Compound, Space group, Case, Functional, Result, experiment
PbHg2S2Br2, "I212121, #24", temperature: 300, "Boltzmann equation in PET-MAD, on a structure that the potential relaxed and DFT didn't", "directionally averaged lattice contribution to the thermal conductivity at 300 K (MLFF + BTE) 0.32 W m-1 K-1; lattice thermal conductivity (LTC) along the highest-LTC direction, MLFF-based BTE, 300 K 0.36 W m-1 K-1; MLIP-BTE phonon thermal conductivity at 300 K, minimised over all directions 0.30 W m-1 K-1; MLIP-based Boltzmann-transport lattice thermal conductivity anisotropy (highest/lowest direction) at 300 K 1.19; Tr(κL)/3 of the isotope-pure crystal at 300 K from the phonon Boltzmann equation with an ML interatomic potential 0.33 W m-1 K-1; average fractional linewidth Γ/ω at T = 300 K from the phonon BTE with an ML potential 6.4 %", -
CeThN2Se, P3m1, temperature: 300, "Boltzmann equation in PET-OMat, on a structure that the potential relaxed and DFT didn't", "directionally averaged lattice contribution to the thermal conductivity at 300 K (MLFF + BTE) 9.76 W m-1 K-1; lattice thermal conductivity (LTC) along the highest-LTC direction, MLFF-based BTE, 300 K 11.62 W m-1 K-1; MLIP-BTE phonon thermal conductivity at 300 K, minimised over all directions 6.04 W m-1 K-1; MLIP-based Boltzmann-transport lattice thermal conductivity anisotropy (highest/lowest direction) at 300 K 1.92; Tr(κL)/3 of the isotope-pure crystal at 300 K from the phonon Boltzmann equation with an ML interatomic potential 9.88 W m-1 K-1; average fractional linewidth Γ/ω at T = 300 K from the phonon BTE with an ML potential 1.4 %", -
Si3O4NCl, "Cm, #8", temperature: 300, "Boltzmann equation in PET-MAD, on a structure that the potential relaxed and DFT didn't", "directionally averaged lattice contribution to the thermal conductivity at 300 K (MLFF + BTE) 14.69 W m-1 K-1; lattice thermal conductivity (LTC) along the highest-LTC direction, MLFF-based BTE, 300 K 16.75 W m-1 K-1; MLIP-BTE phonon thermal conductivity at 300 K, minimised over all directions 13.06 W m-1 K-1; MLIP-based Boltzmann-transport lattice thermal conductivity anisotropy (highest/lowest direction) at 300 K 1.28; Tr(κL)/3 of the isotope-pure crystal at 300 K from the phonon Boltzmann equation with an ML interatomic potential 15.07 W m-1 K-1; average fractional linewidth Γ/ω at T = 300 K from the phonon BTE with an ML potential 1.0 %", -
InGaB2O6, "R-3, #148", temperature: 300, "Boltzmann equation in PET-OMAD, on a structure that the potential relaxed and DFT didn't", "directionally averaged lattice contribution to the thermal conductivity at 300 K (MLFF + BTE) 13.12 W m-1 K-1; lattice thermal conductivity (LTC) along the highest-LTC direction, MLFF-based BTE, 300 K 13.63 W m-1 K-1; MLIP-BTE phonon thermal conductivity at 300 K, minimised over all directions 12.86 W m-1 K-1; MLIP-based Boltzmann-transport lattice thermal conductivity anisotropy (highest/lowest direction) at 300 K 1.06; Tr(κL)/3 of the isotope-pure crystal at 300 K from the phonon Boltzmann equation with an ML interatomic potential 13.25 W m-1 K-1; average fractional linewidth Γ/ω at T = 300 K from the phonon BTE with an ML potential 1.2 %", -
Y2ZnP2S, "R3m, #160", temperature: 300, "Boltzmann equation in PET-MAD, on a structure that the potential relaxed and DFT didn't", "directionally averaged lattice contribution to the thermal conductivity at 300 K (MLFF + BTE) 7.93 W m-1 K-1; lattice thermal conductivity (LTC) along the highest-LTC direction, MLFF-based BTE, 300 K 8.82 W m-1 K-1; MLIP-BTE phonon thermal conductivity at 300 K, minimised over all directions 6.14 W m-1 K-1; MLIP-based Boltzmann-transport lattice thermal conductivity anisotropy (highest/lowest direction) at 300 K 1.44; Tr(κL)/3 of the isotope-pure crystal at 300 K from the phonon Boltzmann equation with an ML interatomic potential 8.02 W m-1 K-1; average fractional linewidth Γ/ω at T = 300 K from the phonon BTE with an ML potential 1.3 %", -
NaCdSb (sodium cadmium antimonide), "Pnma, #62", temperature: 300, "Boltzmann equation in PET-MAD, on a structure that the potential relaxed and DFT didn't", "directionally averaged lattice contribution to the thermal conductivity at 300 K (MLFF + BTE) 0.98 W m-1 K-1; lattice thermal conductivity (LTC) along the highest-LTC direction, MLFF-based BTE, 300 K 1.25 W m-1 K-1; MLIP-BTE phonon thermal conductivity at 300 K, minimised over all directions 0.69 W m-1 K-1; MLIP-based Boltzmann-transport lattice thermal conductivity anisotropy (highest/lowest direction) at 300 K 1.80; Tr(κL)/3 of the isotope-pure crystal at 300 K from the phonon Boltzmann equation with an ML interatomic potential 0.98 W m-1 K-1; average fractional linewidth Γ/ω at T = 300 K from the phonon BTE with an ML potential 4.8 %", -
cadmium selenite, "Pnma, #62", temperature: 300, "Boltzmann equation in PET-MAD, on a structure that the potential relaxed and DFT didn't", "directionally averaged lattice contribution to the thermal conductivity at 300 K (MLFF + BTE) 3.70 W m-1 K-1; lattice thermal conductivity (LTC) along the highest-LTC direction, MLFF-based BTE, 300 K 4.21 W m-1 K-1; MLIP-BTE phonon thermal conductivity at 300 K, minimised over all directions 3.18 W m-1 K-1; MLIP-based Boltzmann-transport lattice thermal conductivity anisotropy (highest/lowest direction) at 300 K 1.33; Tr(κL)/3 of the isotope-pure crystal at 300 K from the phonon Boltzmann equation with an ML interatomic potential 3.73 W m-1 K-1; average fractional linewidth Γ/ω at T = 300 K from the phonon BTE with an ML potential 3.4 %", -
NaZn2InS4 (sodium zinc indium sulfide), "R-3m, #166", temperature: 300, Boltzmann equation in PET-MAD (on a structure that the potential relaxed and DFT didn't), "directionally averaged lattice contribution to the thermal conductivity at 300 K (MLFF + BTE) 4.40 W m-1 K-1; lattice thermal conductivity (LTC) along the highest-LTC direction, MLFF-based BTE, 300 K 5.40 W m-1 K-1; MLIP-BTE phonon thermal conductivity at 300 K, minimised over all directions 2.30 W m-1 K-1; MLIP-based Boltzmann-transport lattice thermal conductivity anisotropy (highest/lowest direction) at 300 K 2.34; Tr(κL)/3 of the isotope-pure crystal at 300 K from the phonon Boltzmann equation with an ML interatomic potential 4.40 W m-1 K-1; average fractional linewidth Γ/ω at T = 300 K from the phonon BTE with an ML potential 2.3 %", -
BaB8O6, "C2/m, #12", temperature: 300, "Boltzmann equation in PET-MAD, on a structure that the potential relaxed and DFT didn't", "directionally averaged lattice contribution to the thermal conductivity at 300 K (MLFF + BTE) 6.65 W m-1 K-1; Tr(κL)/3 of the isotope-pure crystal at 300 K from the phonon Boltzmann equation with an ML interatomic potential 7.13 W m-1 K-1; average fractional linewidth Γ/ω at T = 300 K from the phonon BTE with an ML potential 2.0 %; MLIP-BTE fraction of phonon thermal conductivity arising from intermode tunneling at 300 K 5 %; proportion of heat-carrying phonon scattering due to 4-phonon interactions at 300 K (Peierls-Boltzmann equation, machine-learning force field) 6 %; phonon MFP at 50% of cumulative κL at 300 K from the Boltzmann transport equation with an MLIP 12.0 nm", -
La6MoO12 (lanthanum molybdenum oxide), "R-3, #148", temperature: 300, "Boltzmann equation in PET-MAD, on a structure that the potential relaxed and DFT didn't", "directionally averaged lattice contribution to the thermal conductivity at 300 K (MLFF + BTE) 2.24 W m-1 K-1; lattice thermal conductivity (LTC) along the highest-LTC direction, MLFF-based BTE, 300 K 2.56 W m-1 K-1; MLIP-BTE phonon thermal conductivity at 300 K, minimised over all directions 2.08 W m-1 K-1; MLIP-based Boltzmann-transport lattice thermal conductivity anisotropy (highest/lowest direction) at 300 K 1.23; Tr(κL)/3 of the isotope-pure crystal at 300 K from the phonon Boltzmann equation with an ML interatomic potential 2.24 W m-1 K-1; average fractional linewidth Γ/ω at T = 300 K from the phonon BTE with an ML potential 4.6 %", -
wurtzite zinc sulfide, -, temperature: 300, "Boltzmann equation in PET-MAD, on a structure that the potential relaxed and DFT didn't", "directionally averaged lattice contribution to the thermal conductivity at 300 K (MLFF + BTE) 41.74 W m-1 K-1; lattice thermal conductivity (LTC) along the highest-LTC direction, MLFF-based BTE, 300 K 42.73 W m-1 K-1; MLIP-BTE phonon thermal conductivity at 300 K, minimised over all directions 41.24 W m-1 K-1; MLIP-based Boltzmann-transport lattice thermal conductivity anisotropy (highest/lowest direction) at 300 K 1.04; Tr(κL)/3 of the isotope-pure crystal at 300 K from the phonon Boltzmann equation with an ML interatomic potential 46.25 W m-1 K-1; average fractional linewidth Γ/ω at T = 300 K from the phonon BTE with an ML potential 1.8 %", "ZnS (F-43m): thermal conductivity = 27.2 W/(m K) (298 K, multispectral-grade CVD)"
KBC7, "P-6m2, #187", temperature: 300, Boltzmann equation in PET-MAD (on a structure that the potential relaxed and DFT didn't), "directionally averaged lattice contribution to the thermal conductivity at 300 K (MLFF + BTE) 52.30 W m-1 K-1; lattice thermal conductivity (LTC) along the highest-LTC direction, MLFF-based BTE, 300 K 77.30 W m-1 K-1; MLIP-BTE phonon thermal conductivity at 300 K, minimised over all directions 2.30 W m-1 K-1; MLIP-based Boltzmann-transport lattice thermal conductivity anisotropy (highest/lowest direction) at 300 K 34.28; Tr(κL)/3 of the isotope-pure crystal at 300 K from the phonon Boltzmann equation with an ML interatomic potential 57.20 W m-1 K-1; average fractional linewidth Γ/ω at T = 300 K from the phonon BTE with an ML potential 2.1 %", -
SrPt2O4 (strontium platinum oxide), "Pnma, #62", temperature: 300, "Boltzmann equation in PET-MAD, on a structure that the potential relaxed and DFT didn't", "directionally averaged lattice contribution to the thermal conductivity at 300 K (MLFF + BTE) 10.11 W m-1 K-1; lattice thermal conductivity (LTC) along the highest-LTC direction, MLFF-based BTE, 300 K 19.09 W m-1 K-1; MLIP-BTE phonon thermal conductivity at 300 K, minimised over all directions 3.88 W m-1 K-1; MLIP-based Boltzmann-transport lattice thermal conductivity anisotropy (highest/lowest direction) at 300 K 4.92; Tr(κL)/3 of the isotope-pure crystal at 300 K from the phonon Boltzmann equation with an ML interatomic potential 10.21 W m-1 K-1; average fractional linewidth Γ/ω at T = 300 K from the phonon BTE with an ML potential 0.8 %", -
LiScF4, I41md, temperature: 300, Boltzmann equation in PET-MAD (on a structure that the potential relaxed and DFT didn't), "directionally averaged lattice contribution to the thermal conductivity at 300 K (MLFF + BTE) 2.30 W m-1 K-1; lattice thermal conductivity (LTC) along the highest-LTC direction, MLFF-based BTE, 300 K 2.50 W m-1 K-1; MLIP-BTE phonon thermal conductivity at 300 K, minimised over all directions 2.00 W m-1 K-1; MLIP-based Boltzmann-transport lattice thermal conductivity anisotropy (highest/lowest direction) at 300 K 1.21; Tr(κL)/3 of the isotope-pure crystal at 300 K from the phonon Boltzmann equation with an ML interatomic potential 2.30 W m-1 K-1; average fractional linewidth Γ/ω at T = 300 K from the phonon BTE with an ML potential 7.3 %", -
MgGeO2F2, Cmmm, temperature: 300, Boltzmann equation in PET-MAD (on a structure that the potential relaxed and DFT didn't), "directionally averaged lattice contribution to the thermal conductivity at 300 K (MLFF + BTE) 27.40 W m-1 K-1; lattice thermal conductivity (LTC) along the highest-LTC direction, MLFF-based BTE, 300 K 48.40 W m-1 K-1; MLIP-BTE phonon thermal conductivity at 300 K, minimised over all directions 15.2 W m-1 K-1; MLIP-based Boltzmann-transport lattice thermal conductivity anisotropy (highest/lowest direction) at 300 K 3.18; Tr(κL)/3 of the isotope-pure crystal at 300 K from the phonon Boltzmann equation with an ML interatomic potential 28.40 W m-1 K-1; average fractional linewidth Γ/ω at T = 300 K from the phonon BTE with an ML potential 1.1 %", -
LiLuO2 (lithium lutetium oxide), "Pnma, #62", temperature: 300, "Boltzmann equation in PET-MAD, on a structure that the potential relaxed and DFT didn't", "directionally averaged lattice contribution to the thermal conductivity at 300 K (MLFF + BTE) 6.71 W m-1 K-1; lattice thermal conductivity (LTC) along the highest-LTC direction, MLFF-based BTE, 300 K 9.02 W m-1 K-1; MLIP-BTE phonon thermal conductivity at 300 K, minimised over all directions 5.42 W m-1 K-1; MLIP-based Boltzmann-transport lattice thermal conductivity anisotropy (highest/lowest direction) at 300 K 1.67; Tr(κL)/3 of the isotope-pure crystal at 300 K from the phonon Boltzmann equation with an ML interatomic potential 6.73 W m-1 K-1; average fractional linewidth Γ/ω at T = 300 K from the phonon BTE with an ML potential 2.8 %", -